Calculated properties

We ran r2SCAN+rVV10 with HSE06 band edges on a hexagonal Co(0001) contact to trigonal Se(10$\bar{1}$0) (remark: this method failed a lab check: a barrier's change between two metals on one substrate) and found that its n-type barrier height is 1.03 eV and its p-type barrier height is 0.54 eV.
When Fm-3m NbN(100) on I-42m Cu2ZnSiTe4(001) is calculated with r2SCAN+rVV10 with HSE06 band edges (remark: this method failed a lab check: a barrier's change between two metals on one substrate), the n-type barrier height is 0.09 eV and the p-type barrier height is 0.79 eV.
We ran r2SCAN+rVV10 with HSE06 band edges on the SnS monolayer/1T-TaS$_{2}$ interface (remark: this method failed a lab check: a barrier's change between two contacts, against spectra) and found that its n-type barrier height is 1.801 eV and its p-type barrier height is 0.337 eV.
When the interface between a-Nb$_{0.7}$Si$_{0.3}$O$_{2.35}$ and InAlAs$_{2}$ is calculated with r2SCAN with hybrid band edges (remark: a learned potential made the glass; this method failed its lab check), the conduction band discontinuity (Nb$_{0.7}$Si$_{0.3}$O$_{2.35}$ relative to InAlAs$_{2}$) is 0.411 eV and the valence band discontinuity (barrier for holes) is 3.941 eV.
When an orthorhombic SrSn(010) contact to rhombohedral RbLuSe$_{2}$(10$\bar{1}$4) is calculated with r2SCAN+rVV10 with HSE06 band edges (remark: this method failed a lab check: a barrier's change between two metals on one substrate), the n-type barrier height is 0.17 eV and the p-type barrier height is 2.48 eV.
When Ni(001)/fluorite-structured CaF$_{2}$(111) is calculated with r2SCAN+rVV10 with HSE06 band edges, the n-type barrier height is 3.69 eV.
We ran r2SCAN with HSE06 band edges on a LaSi/Si(001) stack, with S segregation (remark: this method failed its lab check) and found that its n-type barrier height is 0.25 eV and its p-type barrier height is 0.86 eV.
We ran r2SCAN+rVV10 with HSE06 band edges on Fm-3m TaC(100) on F-43m GaAs(110) (remark: this method failed a lab check: a barrier's change between two metals on one substrate) and found that its n-type barrier height is 0.93 eV and its p-type barrier height is 0.38 eV.
When a LaIr$_{2}$/BP(110) stack is calculated with r2SCAN with HSE06 band edges (remark: this method failed its lab check), the n-type barrier height is 1.30 eV and the p-type barrier height is 0.65 eV.
We ran r2SCAN+rVV10 with HSE06 band edges on Pm-3m LaMg(100) on P63mc BeO(10-10) (remark: this method failed a lab check: a barrier's change between two metals on one substrate) and found that its n-type barrier height is 3.77 eV and its p-type barrier height is 5.83 eV.
When a tetragonal NbTe$_{4}$(100) contact to monoclinic ZrO$_{2}$(11$\bar{1}$) is calculated with r2SCAN+rVV10 with HSE06 band edges (remark: this method failed a lab check: a barrier's change between two metals on one substrate), the n-type barrier height is 2.65 eV and the p-type barrier height is 2.55 eV.
We ran r2SCAN with HSE06 band edges on a ScCo/BP(001) stack (remark: this method failed its lab check) and found that its n-type barrier height is 0.34 eV and its p-type barrier height is 1.61 eV.